First-principles data

Task: estimate the BEEF-vdW on rev-vdW-DF2 geometries result for an ordered monolayer of the carboxylic acid C7H6O2 (R-COOH → RCOO* + ½ H2, R = phenyl) on unmodified RuAl (110) surface (molecular coverage 3.19 nm⁻², 2 per periodic cell) (remark: not checked against measurements; r2SCAN+rVV10's magnetism here may be an artefact; a carboxylate has bent over, and binds through its carbon too; a ring has leant over, and binds through its carbons).
Answer: reaction energy per molecule relative to the uncoated surface and gas-phase molecules (negative = favorable) -1.00 eV

Q: What does TASK give for Si on Al's site near the interface of amorphous Al2O3 on amorphous SiO2 (1.0 Å into the amorphous Al2O3 from interface 2, at a site bonded to 4 O) (remark: one site in one model; the glass itself may hold the carrier; the same calculation in HSE06 missed its lab check)?
A: The thermodynamic charge-state transition energy (+1/-1) measured from the valence band top of amorphous Al₂O₃ is 5.23 eV.

Q: What does r2SCAN+rVV10 give for the etch step *Hf + *OH + HF(g) + NH3(g) → *Hf-F + H2O(g) + NH3(g) (HF turning OH into H2O, with NH3 as the proton's relay) on a-HfO₂ surface, OH coverage 6.7 nm⁻² (1.19 nm² supercell) (remark: not checked against measurements; a better way to the gas may need less; one patch of a glass that a learned potential made; the product is barely a minimum)?
A: The energy to desorb both gaseous products is 2.01 eV.

Task: estimate the HSE06 on r2SCAN+rVV10 geometries result for polar orthorhombic (Pca21) HfO₂ with Ti on 12.5% of the cation sites (on a (111) polar-phase template at -2% epitaxial strain, in its own energetically favored orientation, one Hf₂₈Ti₄O₆₄ quasirandom configuration) (remark: not checked against measurements).
Answer: energy relative to the polar orthorhombic Pca2_1 film 0.0 meV per formula unit

Task: estimate the GGA-PBEsol result for the band of the symmetric Mo-F stretch of F bonded to three Mo (3 modes per cell) at the reacting site after the step WF4* → WF3* + F* (earlier: WF6 dissociates at its bond to F, then the fragment gives F to the face) on clean Mo(110) (1.1 nm² surface cell) (remark: not checked against measurements; the product may have lower forms).
Answer: infrared band strength per cell for out-of-plane polarisation 7.4 km/mol

Task: estimate the HSE06 ΔSCF result for a C atom (bonded to 1 H at 1.09 Å and 3 Si at 1.79 to 1.84 Å; bonded to the added H; 1.0 Å into the 4H-SiC from the interface) at N on C's site with added H (charge 0; 2.1 Å into the 4H-SiC from the interface) in a stack of SiO₂/4H-SiC(112̄0) (remark: atoms' shifts narrowly missed their lab check; one small model of the interface).
Answer: C 1s BE shift (reference: mean peak position inside defect-free 4H-SiC) -0.31 eV

Q: What does harmonic transition-state theory on r2SCAN+rVV10//rev-vdW-DF2 give for the reaction AlCl3* → AlCl2* + Cl* on Al-terminated γ-TiAl(110) precovered with 8.8 CH3 per nm² (supercell area of 1.37 nm²) (remark: the same calculation in rev-vdW-DF2 missed its lab check on clean surfaces' barriers; the layer has a lower arrangement that the search missed; the surface itself rearranges; counts from the reactant's rearranged layer; the search may have missed a lower arrangement of the layer; may include a further rebuilding of the surface; the layer is metastable; any barrier to entering the layer is left out; no saddle, and the path may rise further; the slab's lower magnetic state isn't used; may be too fast, as any rise to the separated fragments isn't counted)?
A: The log10 of the reactive sticking coefficient at 300 °C, neglecting site blocking by the layer is 0.0.

Q: What does r2SCAN+rVV10 give for a loss peak (mostly the O-C stretch of CH3 bonded to O; the lower in wavenumber of 2 such) in the infrared difference spectrum (after less before, reacting groups only, field normal to the surface, 20 cm-1 line width) of the step O-H* + O-Hf(OMe)3* → (O)2Hf(OMe)2* + MeOH (earlier: Hf(OMe)4 monomer binds at O-H and loses OMe as MeOH) on amorphous SiO₂ slab bearing 4.1 OH per square nanometer of surface (1.5 nm² surface cell) (remark: not checked against measurements; one small patch, and a learned potential made the glass; the product may have lower forms)?
A: The per-cell reduction in infrared intensity IIR, from peak height as a single-line equivalent is 250 km/mol.

Task: estimate the r2SCAN with HSE06 band edges result for substitutional manganese on the silicon site in tetragonal HfSiO₄ (I4₁/amd) (μi = μi(pure element) for every species) (remark: not checked against measurements).
Answer: defect formation enthalpy with the Fermi energy at midgap 4.45 eV and energetically most favorable charge state, Fermi level halfway between VBM and CBM -1 e

Task: estimate the r²SCAN result for an O vacancy holding one H in amorphous In-Ti oxide (In:Ti = 5:1) (mean over sites) (remark: a learned potential made the glass; not checked against measurements; in r2SCAN it would probably ionise first at some sites).
Answer: ΔE‡ of the lowest-barrier hop from H on metal to hydroxyl, defect charge +1 1.11 eV and minimum one-step diffusion barrier for H hopping between metal neighbors in the +1 charge state 1.41 eV

Task: estimate the DD-r2SCAN result for a tantalum interstitial defect in GaN (total spin moment of 1 μB in the +4 charge state and 0 μB in the +3 charge state, with a metastable structure in the +3 charge state) (remark: the same atoms are lower as another defect; an unsure charge correction; such values missed their lab check).
Answer: FWHM at 0 K of the luminescence from electron capture by a centre of charge +4 0.32 eV

Q: What does RPBE//r2SCAN+rVV10 give for the ligand transfer Cl* + Ga(CH3)3 → CH3* + GaCl(CH3)2, which hands CH3 to a top Cu atom (originally bonded to 3 Cl) on CuCl(110) facet (1.60 nm² supercell) (remark: not checked against measurements; the whole slab distorted, so it may not be the real surface)?
A: The initial-state adsorption energy E_ads (negative values indicate binding) is 0.42 eV and the reaction energy from the separated reactants to the separated products, in the surface's lowest form found is 0.13 eV.

Task: estimate the r²SCAN result for a defect pair of a hydrogen interstitial defect and substitutional germanium on the yttrium site in cubic Y₂O₃ (Ia3̄) (charge +2, C1 symmetry, further mode above the host's phonon bands: the highest of 3, largest on an O with 1 Ge, 3 Y and 4 O as neighbours).
Answer: harmonic frequency ω 687 1/cm

Task: estimate the r2SCAN on HSE06 geometries result for a defect pair of a hydrogen interstitial defect and substitutional nitrogen on the oxygen site in A-La₂O₃ (charge +1, spin 1/2, on the O site with 6 La at a mean 2.73 Å, about C1 symmetry, nucleus: La with 6 O at 2.31 to 2.79 Å and 1 N at 2.80 Å, 2.8 Å from the atom with the most spin) (remark: this charge is never the stable one; the isotropic part lacks core polarization).
Answer: A_iso(¹³⁹La) 8.70 MHz and b(¹³⁹La) (A∥ = a_iso + 2b) 13.9 MHz

Q: What does r²SCAN give for a Zn atom (bonded to 4 O and 1 H; to 4 O without the defect; 2.22 Å from the defect) at an O vacancy with one H 3.7 Å away (charge +1; as H on metal; the missing O was bonded to 3 In and 2 Zn; the metals nearest to the vacant site are Zn at 2.2 Å, In at 2.2 Å, In at 2.3 Å, In at 2.5 Å and Zn at 2.5 Å) in amorphous indium gallium zinc oxide with an atomic ratio of In:Ga:Zn = 2:1:3 (remark: such values missed their lab check; a learned potential made the glass)?
A: The electric quadrupole interaction constant C_Q(⁶⁷Zn) is 20.5 MHz and the ηQ is 0.31.

Q: What does HSE06 on r2SCAN geometries give for an extra Rh atom in densified amorphous SiO₂ (net charge +1, mean of the cells) (remark: not checked against measurements; the glass is a bond-switching model)?
A: The overall barrier to travel 10 Å from the most stable position is 0.99 eV.